Calculated properties

Task: estimate the r²SCAN result for HoWB₄(211) (Pbam) (top layer HoWB₄, then HoWB₄).
Answer: work function 4.12 eV

Task: estimate the r²SCAN result for Sr₂Pd₂Al(010) (Fdd2) (top layer Sr, then Pd).
Answer: work function 2.27 eV

Task: estimate the r²SCAN result for the (100) surface of Ca3Ga4Ge2 (C2/m) (ending in Ge over Ga).
Answer: work function 4.51 eV

Q: What does r²SCAN give for CaV₄O₆(001) (Cmcm) (top layer CaO, then O)?
A: The work function is 1.49 eV.

Q: What does r²SCAN give for the (010) surface of LaPt (Cmcm) (ending in Pt over La)?
A: The work function is 3.24 eV.

Q: What does r²SCAN give for AlTi₃N₂(101̄1) (P6₃/mmc) (top layer Al (out of AlTiN), then Ti, TiN (out of AlTiN), Ti, N, AlN (out of AlTiN) and Ti)?
A: The work function is 3.74 eV.

Task: estimate the r²SCAN result for B33 TiNi(010) (Cmcm) (top layer Ti, then Ni).
Answer: work function 3.99 eV

Q: What does r²SCAN give for CaB₄(100) (P4/mbm) (top layer Ca, then B)?
A: The work function is 3.60 eV.

Q: What does r²SCAN give for Fe₂MnGa(001) (I4/mmm) (top layer MnGa, then 2 Fe)?
A: The work function is 4.40 eV.

Task: estimate the r²SCAN result for Zr₄GeSi(001) (P4/mcc) (top layer GeSi, then 4 Zr).
Answer: work function 4.81 eV

Task: estimate the r²SCAN result for Ni₅Zn₂Al(001) (I4/mmm) (top layer half a plane of Zn, then 2 Ni).
Answer: work function 4.22 eV

Q: What does r²SCAN give for Sm₉Ga₄(100) (I4/m) (top layer Sm, then Sm and SmGa)?
A: The work function is 3.08 eV.

Task: estimate the r²SCAN result for RuO₃(101̄0) (P6₃22) (top layer half a plane of O, then RuO₂).
Answer: work function 7.03 eV

Task: estimate the r²SCAN result for CaIr₂Ge₂(001) (I4/mmm) (top layer half a plane of Ca, then Ge).
Answer: work function 2.27 eV

Task: estimate the r²SCAN result for Sr₅AgGa₂(110) (I4/mcm) (top layer 2 Sr, then Ga).
Answer: work function 2.58 eV

Q: What does r²SCAN give for Mn₂FeAl₃(001) (P4/mmm) (top layer Al, then Fe)?
A: The work function is 4.36 eV.

Q: What does r²SCAN give for the (111) surface of Mg3Mn2Al18 (Fd-3m) (ending in 3 Al over Mg3Mn)?
A: The work function is 4.13 eV.

Task: estimate the r²SCAN result for Ge(110) (top layer half a plane of Ge, then Ge).
Answer: work function 5.00 eV
In the lab, Ge (Fd-3m) shows a work function of 4.5 eV (contact potential).

Task: estimate the r²SCAN result for the (11-20) surface of Sc6FeGa2 (P-62m) (ending in Sc over 2 Sc).
Answer: work function 3.26 eV

Task: estimate the r²SCAN result for Sr₅In₃(112) (I4/mcm) (top layer 2 Sr, then Sr).
Answer: work function 2.40 eV

Q: What does r²SCAN give for In₆Bi(101̄0) (R3̄) (top layer In, then In and In)?
A: The work function is 3.97 eV.

Task: estimate the r²SCAN result for La₂IrPdAs₂O₂(001) (P4̄m2) (top layer La, then 2 O).
Answer: work function 3.27 eV

Q: What does r²SCAN give for YNi₄Al₈(110) (I4/mmm) (top layer half a plane of Al, then YNi₂)?
A: The work function is 3.89 eV.

Task: estimate the r2SCAN+rVV10 result for La₄IrSe₂S(100) (P2/m) (top layer half a plane of SeS, then La).
Answer: work function 4.20 eV

Q: What does r²SCAN give for TbCu₄Ag(100) (F4̄3m) (top layer 2 Cu, then Tb)?
A: The work function is 4.23 eV.

Q: What does r²SCAN give for the (10-11) surface of Ca2Ni7 (R-3m) (ending in Ca over Ni, Ca and Ni)?
A: The work function is 2.95 eV.

Q: What does r²SCAN give for BaLaSi₂(010) (Cmcm) (top layer Ba, then 2 Si)?
A: The work function is 2.14 eV.

Task: estimate the r²SCAN result for the (010) surface of CaNiGa4 (Cmcm) (ending in 2 Ga over Ga).
Answer: work function 4.16 eV

Task: estimate the r²SCAN result for YAu₂Ga(101̄2) (P6₃/mmc) (top layer 2 Au, then YAu).
Answer: work function 4.27 eV

Q: What does r²SCAN give for TmAuIn(112̄1) (P6̄2m) (top layer AuIn, then Tm)?
A: The work function is 4.22 eV.

Task: estimate the r²SCAN result for cubic Laves phase UMn₂(110) (top layer Mn, then UMn).
Answer: work function 3.82 eV

Task: estimate the r²SCAN result for C40 NbSi₂(101̄0) (top layer half a plane of Nb, then 2 Si).
Answer: work function 3.95 eV
Experimentally, NbSi2 (P6222) has a work function of 4.18 eV (298 K).